Computed values

compound & symmetry & functional & shear modulus [GPa] & Young's modulus [GPa] & measured \\
\hline
CaBeSi2S6 & P1 & r2SCAN+rVV10 & 17 & 43 & - \\
FeCo2Ga4 & I4/mmm & r2SCAN & 80 & 199 & - \\
orthorhombic NbSi (niobium silicide) & No. 63 & r2SCAN & 107 & 272 & - \\
TiWC2 & R3m & PBEsol & 233 & 567 & - \\
Be2GeSiN4 & I-4 & r2SCAN & 170 & 407 & - \\
tetragonal Ca$_{10}$Sb$_{2}$Te$_{7}$ & No. 119 & r2SCAN+rVV10 & 26 & 65 & - \\
hexagonal ZrN (zirconium(III) nitride) & No. 194 & PBEsol & 175 & 431 & ZrN (NaCl type, Fm-3m): shear modulus = 159 GPa; ZrN (fcc, Fm-3m): Young's modulus = 510 GPa \\
rhombohedral Ag$_{3}$Ir$_{4}$O$_{14}$ (silver iridium oxide) & No. 166 & r2SCAN & 91 & 231 & - \\
rhombohedral Ni$_{4}$Ga$_{3}$Ge$_{4}$ (nickel gallium germanide) & No. 160 & LDA & 55 & 146 & - \\
HgSnSe & Cmme & r2SCAN+rVV10 & 11 & 30 & - \\
Sc2AlN & P63/mmc & r2SCAN & 83 & 201 & - \\
trigonal intermetallic TiRh$_{11}$ & No. 164 & r2SCAN & 155 & 391 & - \\
triclinic Ni$_{3}$CrO$_{4}$(SeO$_{4}$)$_{2}$ & No. 2 & r2SCAN+rVV10 & 55 & 137 & - \\
RhIrPt & Pmmn & r2SCAN & 148 & 382 & - \\
Cu2SiO4 & I41/amd & r2SCAN+U & 62 & 158 & - \\
ScHfN2 & P4/nmm & r2SCAN & 185 & 444 & - \\
cubic Tb$_{2}$Ge$_{2}$O$_{7}$ (terbium digermanate) & No. 227 & r2SCAN & 124 & 312 & - \\
orthorhombic InVO$_{4}$ (indium orthovanadate) & No. 62 & r2SCAN+rVV10 & 39 & 102 & - \\
trigonal Mg$_{2}$VS$_{3}$ (magnesium vanadium sulfide) & No. 164 & r2SCAN+rVV10 & 60 & 146 & - \\
Ta3Co2PtAu & Cmmm & r2SCAN & 48 & 134 & - \\
4H-Au & P63/mmc & r2SCAN+rVV10 & 21 & 62 & Au (fcc, Fm-3m): shear modulus = 27 GPa, Young's modulus = 81 GPa (293 K) \\
trigonal intermetallic Ni$_{2}$In$_{2}$Sn & No. 156 & r2SCAN & 52 & 134 & - \\
calcite-type AlBO3 & R-3c & r2SCAN & 153 & 375 & - \\
triclinic Sb$_{2}$Si$_{2}$O$_{7}$ & No. 2 & r2SCAN & 36 & 79 & - \\
triclinic NaGeS$_{2}$ & No. 2 & r2SCAN & 13 & 31 & - \\
rhombohedral Ba$_{4}$AgTa$_{3}$O$_{12}$ (barium silver tantalum oxide) & No. 148 & r2SCAN & 36 & 99 & - \\
orthorhombic Sc$_{2}$SiSb & No. 63 & r2SCAN & 49 & 122 & - \\
rhombohedral Re$_{7}$NiSi$_{8}$ (rhenium nickel silicide) & No. 146 & r2SCAN & 113 & 294 & - \\
monoclinic Y$_{2}$ScHf$_{2}$Ge$_{4}$ (yttrium scandium hafnium germanide) & No. 14 & r2SCAN & 67 & 165 & - \\
orthorhombic AlZr$_{3}$Si$_{2}$Se$_{2}$S & No. 59 & r2SCAN & 79 & 192 & - \\
tetragonal Mn$_{2}$FeVN$_{4}$ (manganese iron vanadium nitride) & No. 123 & r2SCAN & 122 & 309 & - \\
orthorhombic BaBiO$_{3}$ (barium bismuth oxide) & No. 62 & PBEsol & 36 & 93 & - \\